Q: What does rev-vdW-DF2//r2SCAN+rVV10 give for Co(0001) + 4.8 Cl/nm² (adsorbed on the bare surface) (0.63 nm² cell) (remark: r2SCAN+rVV10 missed its lab check on level shifts)?
A: The work function is 5.24 eV and the change in work function from the unmodified surface is 0.00 eV.

Q: What does RPBE on rescaled PBEsol geometries give for a free-standing 3 nm thick (111) film of nickel [Fm-3m] (15 atomic layers) (remark: this method missed its lab check on elements' work functions)?
A: The work function is 4.82 eV.

Q: What does DFT (r2SCAN) give for a free-standing 0.63 nm diameter [100] nanowire of ditantalum silicide [I4/mcm] (12 atoms per repeat, as Ta8Si4) (remark: this method missed its lab check on elements' work functions; magnetic here, unlike the bulk, perhaps spuriously)?
A: The work function is 3.90 eV.

Task: estimate the r2SCAN+rVV10 result for Nb(110) + 1.1 O/nm² (adsorbed on the bare surface) (0.92 nm² cell) (remark: this method missed its lab check on level shifts).
Answer: work function 4.60 eV and change in work function from the unmodified surface -0.09 eV

Task: estimate the DFT (r2SCAN) result for a free-standing 1.86 nm thick (110) film of RuSi [Pm-3m] (9 atomic layers) (remark: this method missed its lab check on elements' work functions).
Answer: work function 4.96 eV

Task: estimate the rev-vdW-DF2 result for an adlayer of hfac on Al/Cu-terminated θ-CuAl2(101) (1.88 nm² cell, hfac: hexafluoroacetylacetonate).
Answer: work function (1.1 per nm²) 5.22 eV, mean Bader charge per adsorbate (1.1 per nm²) -2.36 e, work function (1.6 per nm²) 5.10 eV and mean Bader charge per adsorbate (1.6 per nm²) -1.98 e

Task: estimate the DFT (r2SCAN) result for a free-standing 1.11 nm thick (001) film of nickel monosilicide [Pnma] (16 atomic layers, both faces Si-terminated and cut 0.59 Å above the next Ni layer, with 5.9 H atoms/nm² adsorbed in an ordered layer on the top face) (remark: this method missed its lab check on elements' work functions).
Answer: work function (mean of the top and bottom faces) 4.65 eV

Task: estimate the rev-vdW-DF2//r2SCAN+rVV10 result for Rh(111) + 8.0 N/nm² (adsorbed on the bare surface) (0.75 nm² cell) (remark: r2SCAN+rVV10 missed its lab check on level shifts; r2SCAN+rVV10's magnetism here may be an artefact).
Answer: work function 6.17 eV and change in work function from the unmodified surface 0.73 eV

Q: What does PBEsol on rescaled r2SCAN geometries give for a free-standing 0.66 nm thick (112) film of niobium phosphide [I4_1md] (6 atomic layers, unlike faces with the top one Nb-terminated, with 3.4 O atoms/nm² adsorbed in an ordered layer on the top face) (remark: this method missed its lab check on elements' work functions)?
A: The work function (mean of the top and bottom faces) is 4.67 eV.

Q: What does RPBE//r2SCAN+rVV10 give for Ru(10-10) + 8.7 Br/nm² (adsorbed on the bare surface) (0.92 nm² cell) (remark: r2SCAN+rVV10 missed its lab check on level shifts; r2SCAN+rVV10's magnetism here may be an artefact)?
A: The work function is 4.26 eV and the change in work function from the unmodified surface is -0.31 eV.

Task: estimate the RPBE on rescaled r2SCAN geometries result for a free-standing 1.7 nm thick (010) film of hafnium disilicide [Cmcm] (11 atomic layers, both faces Si-terminated and cut 2.10 Å above the next Hf layer) (remark: this method missed its lab check on elements' work functions).
Answer: work function 5.15 eV

Task: estimate the rev-vdW-DF2 result for an adlayer of MoCp on Si-terminated Mo5Si3(110) (1.68 nm² cell).
Answer: work function (2.4 per nm²) 4.06 eV, mean Bader charge per adsorbate (2.4 per nm²) 0.18 e, work function (3.0 per nm²) 3.98 eV, mean Bader charge per adsorbate (3.0 per nm²) 0.15 e, work function (3.6 per nm²) 3.69 eV and mean Bader charge per adsorbate (3.6 per nm²) 0.13 e